r2SCAN+U gives the (110) surface of HTB-FeF3 [Cmcm] (remark: may be polar) a surface energy of 1.20 J/m2.
r2SCAN predicts that ZrTaN3 [Pba2] has a formation energy of -1.54 eV/atom.
the learned potential PET-OMATPES, at its own relaxed structure and not DFT's predicts that TiNi2Te3 [P21/m] has a volume in a learned potential, at its own relaxed structure of 23.24 Å³ per atom, a formation energy in a learned potential, at its own relaxed structures of -0.547 eV per atom and an energy above rivals in a learned potential, at its own relaxed structures of -16 meV per atom.
r2SCAN predicts that AlZn3Cu8Ti4 [Pm-3m] has a volume of 13.1 Å³/atom.
r2SCAN+rVV10 predicts that SiTeSe [P21/c] has a density of 4.35 g/cm³, an energy above competing phases of 4 meV/atom and a cohesive energy of 3.63 eV/atom.
r2SCAN+rVV10 predicts that Ti2VTeSe4 [P3] (remark: the magnetic order is undecided) has a largest atomic moment of 2.08 μB, a magnetisation of 0.05 T, a size of the spin polarisation at Fermi level of 11 % and a lead of parallel spins over the best other order of -18 meV per magnetic atom.
r2SCAN gives Pd7Fe [I4/mmm] a formation energy of -0.11 eV/atom.
PBEsol+DMFT at 600 K gives Co2Sr3O6 [Cmce] (double counting: following, kelvin: 600) a magnetic ions' share of the states at the poorer edge of that gap of 55 %.
r2SCAN gives WSr2O4S [P-1] a formation energy of -2.70 eV/atom.
r2SCAN gives GaCo8Mn8Ti15 [I4mm] a calculated band gap of 0.00 eV.
r2SCAN+rVV10 predicts that GeTa2Te6 [P-1] (spin-restricted) has a formation energy of -0.31 eV/atom.
r2SCAN gives TcTe2O6 [I4cm] a calculated least direct gap of 1.43 eV.